Computed values

At the r²SCAN on r²SCAN+rVV10 geometries level, a Br atom (bonded to Si, and to Ni of the surface) of intact adsorbed SiBr4 on clean NiSi(010) slab (Miller indices referred to the Pnma cell with b shortest) (areal coverage of 0.89 per square nanometer) (remark: the thin slab distorts; the surface is metastable, as it has a lower form; at best metastable, as a reacted form is lower) shows a ground-state QTAIM charge of Br of -0.62 e, a Q_Bader of Br (final state, incl. core-hole charge) of -0.07 e and a Bader electrons gained by the adsorbate upon core-hole creation (overestimates the charge transfer) of 0.66.